First-principles data

Q: What does ωB97M-V//ωB97X-D3(BJ) give for the gas-phase dissociation Hf(iPr)(OMe)3 → Hf(iPr)(OMe)2 + OCH3 (remark: not checked against measurements)?
A: The bond dissociation energy at 0 K is 5.40 eV.

Task: estimate the r2SCAN-D4//ωB97X-D3(BJ) result for the gas-phase dissociation PdCl2 → PdCl + Cl (remark: not checked against measurements).
Answer: bond dissociation energy at 0 K 2.73 eV

Q: What does B2GP-PLYP-D3(BJ)//ωB97X-D3(BJ) give for the gas-phase dissociation SiBr(NMe2)2 → Si(NMe2)2 + Br (remark: not checked against measurements)?
A: The bond dissociation energy at 0 K is 2.24 eV.

Task: estimate the PBE0-D3(BJ)//ωB97X-D3(BJ) result for the gas-phase dissociation W(CO)4(SMe2) → W(CO)3(SMe2) + CO (remark: not checked against measurements).
Answer: bond dissociation energy at 0 K 2.11 eV

Task: estimate the CCSD(T)//ωB97X-D3(BJ) result for the gas-phase dissociation GeH2(vinyl) → GeH(vinyl) + H (remark: not checked against measurements).
Answer: bond dissociation energy at 0 K 2.33 eV

Q: What does CCSD(T)//ωB97X-D3(BJ) give for the reaction BH2(g) → BH(g) + H(g) (remark: not checked against measurements)?
A: The bond dissociation energy at 0 K is 3.39 eV.

Q: What does PBE0-D3(BJ)//ωB97X-D3(BJ) give for the gas-phase dissociation Hf(EtCp)(NMe2) → Hf(EtCp) + NMe2 (remark: not checked against measurements)?
A: The bond dissociation energy at 0 K is 3.77 eV.

Task: estimate the CCSD(T)//ωB97X-D3(BJ) result for bond scission in a free WF2(OH) molecule to form WF2 and OH (remark: not checked against measurements; a ground state's spin is unsure).
Answer: bond dissociation energy at 0 K 4.29 eV

Q: What does B2GP-PLYP-D3(BJ)//ωB97X-D3(BJ) give for the reaction TiH3Cl(g) → TiH2Cl(g) + H(g) (remark: not checked against measurements)?
A: The bond dissociation energy at 0 K is 2.25 eV.

Q: What does PBE0-D3(BJ)//ωB97X-D3(BJ) give for the loss of one Ni atom from Ni(NH2) to give NH2 in the gas phase (remark: not checked against measurements; the double hybrid and the other functionals disagree)?
A: The bond dissociation energy at 0 K is 2.64 eV.

Task: estimate the ωB97M-V//ωB97X-D3(BJ) result for the gas-phase dissociation BCl2(Me-amd) → BCl2 + Me-amd (Me-amd: N,N'-dimethylacetamidinato) (remark: not checked against measurements).
Answer: bond dissociation energy at 0 K 5.41 eV

Task: estimate the B2GP-PLYP-D3(BJ)//ωB97X-D3(BJ) result for bond scission in a free Pt(CO)3 molecule to form Pt(CO)2 and CO (remark: not checked against measurements).
Answer: bond dissociation energy at 0 K 0.99 eV

Task: estimate the PBE0-D3(BJ)//ωB97X-D3(BJ) result for the gas-phase dissociation Mo(C4H6)(CO)2 → Mo(CO)2 + 1,3-C4H6 (ligand: butadiene) (remark: not checked against measurements; a ground state's spin is unsure).
Answer: bond dissociation energy at 0 K 3.04 eV

Q: What does ωB97M-V//ωB97X-D3(BJ) give for bond scission in a free FeBr2(CO)4 molecule to form FeBr2(CO)3 and CO (remark: not checked against measurements; a ground state's spin is unsure)?
A: The bond dissociation energy at 0 K is 0.70 eV.

Task: estimate the PBE0-D3(BJ)//ωB97X-D3(BJ) result for the gas-phase dissociation SiH2(NMe2) → SiH2 + NMe2 (remark: not checked against measurements).
Answer: bond dissociation energy at 0 K 3.07 eV

Task: estimate the r2SCAN-D4//ωB97X-D3(BJ) result for the reaction RhCl(CO)(g) → Rh(CO)(g) + Cl(g) (remark: not checked against measurements; a ground state's spin is unsure).
Answer: bond dissociation energy at 0 K 3.53 eV

Q: What does B2GP-PLYP-D3(BJ)//ωB97X-D3(BJ) give for bond scission in a free AlH(PH3) molecule to form AlH and PH3 (remark: not checked against measurements)?
A: The bond dissociation energy at 0 K is 0.25 eV.

Task: estimate the r2SCAN-D4//ωB97X-D3(BJ) result for the gas-phase dissociation GaMe2(nBu) → GaMe2 + nBu (remark: not checked against measurements).
Answer: bond dissociation energy at 0 K 2.81 eV

Q: What does CCSD(T)//ωB97X-D3(BJ) give for the reaction InO2(g) → InO(g) + O(g) (remark: not checked against measurements)?
A: The bond dissociation energy at 0 K is 2.44 eV.

Q: What does B2GP-PLYP-D3(BJ)//ωB97X-D3(BJ) give for the scission of a free C2F4 molecule yielding two separate CF2 fragments (parent molecule: tetrafluoroethylene) (remark: not checked against measurements)?
A: The bond dissociation energy at 0 K is 2.98 eV.

Task: estimate the CCSD(T)//ωB97X-D3(BJ) result for the reaction SiCl(OH)(g) → Si(OH)(g) + Cl(g) (remark: not checked against measurements).
Answer: bond dissociation energy at 0 K 4.60 eV

Q: What does r2SCAN-D4//ωB97X-D3(BJ) give for the gas-phase dissociation AsCl2(SH) → AsCl2 + SH (remark: not checked against measurements)?
A: The bond dissociation energy at 0 K is 2.44 eV.

Q: What does CCSD(T)//ωB97X-D3(BJ) give for the reaction CoOCl(g) → CoCl(g) + O(g) (remark: not checked against measurements; some of this molecule's thresholds have a large triples correction; spin-contaminated)?
A: The bond dissociation energy at 0 K is 4.57 eV.

Q: What does B2GP-PLYP-D3(BJ)//ωB97X-D3(BJ) give for the gas-phase dissociation CoI(CO)2 → Co(CO)2 + I (remark: not checked against measurements; the double hybrid and the other functionals disagree; spin-contaminated)?
A: The bond dissociation energy at 0 K is 1.90 eV.

Task: estimate the CCSD(T)//ωB97X-D3(BJ) result for the reaction CFClBr2(g) → CFClBr(g) + Br(g) (remark: not checked against measurements).
Answer: bond dissociation energy at 0 K 2.51 eV

Q: What does r2SCAN-D4//ωB97X-D3(BJ) give for the reaction ZrCl(OH)2(g) → Zr(OH)2(g) + Cl(g) (remark: not checked against measurements; a ground state's spin is unsure)?
A: The bond dissociation energy at 0 K is 5.46 eV.

Task: estimate the CCSD(T)//ωB97X-D3(BJ) result for the Ge + I dissociation channel of the isolated GeI molecule (remark: not checked against measurements; an atom's spin-orbit lowering may be too small).
Answer: bond dissociation energy at 0 K 2.77 eV

Q: What does CCSD(T)//ωB97X-D3(BJ) give for the reaction GeCl2(NH2)2(g) → GeCl(NH2)2(g) + Cl(g) (remark: not checked against measurements)?
A: The bond dissociation energy at 0 K is 4.16 eV.

Q: What does r2SCAN-D4//ωB97X-D3(BJ) give for the gas-phase dissociation ZrMe2 → ZrMe + CH3 (remark: not checked against measurements; a ground state's spin is unsure)?
A: The bond dissociation energy at 0 K is 2.94 eV.

Q: What does B2GP-PLYP-D3(BJ)//ωB97X-D3(BJ) give for bond scission in a free FeI(CO)2 molecule to form FeI(CO) and CO (remark: not checked against measurements)?
A: The bond dissociation energy at 0 K is 0.57 eV.

Task: estimate the B2GP-PLYP-D3(BJ)//ωB97X-D3(BJ) result for the gas-phase dissociation IrFCl3 → IrCl3 + F (remark: not checked against measurements).
Answer: bond dissociation energy at 0 K 3.12 eV

Q: What does PBE0-D3(BJ)//ωB97X-D3(BJ) give for the gas-phase dissociation AlMeI → AlI + CH3 (remark: not checked against measurements)?
A: The bond dissociation energy at 0 K is 1.62 eV.